We ran transition-state theory on RPBE//r2SCAN+rVV10 on the etch step (*NH)SiF(CH3)2 + HF(g) + NH3(g) → *NH2 + NH3(g) + SiF2(CH3)2(g) (HF breaking the last Si-N back bond, with NH3 as the proton's relay) on hydroxylated (101) face of α-cristobalite (SiO2) bearing 4.9 Q³ silanols per nm² (1.63 nm² cell) (remark: r2SCAN+rVV10 missed its lab check on barriers; a higher saddle may lie on the way; a proton is already shared or passed in the adsorbed state; this method's largest rise lies between other states) and found that its base-10 logarithm of the first-order rate constant in s⁻¹ for reaction of the adsorbed reactant at 25 °C is 2.8, its base-10 logarithm of the first-order rate constant in s⁻¹ for reaction of the adsorbed reactant at 250 °C is 7.5 and its base-10 logarithm of the first-order rate constant in s⁻¹ for reaction of the adsorbed reactant at 600 °C is 10.1.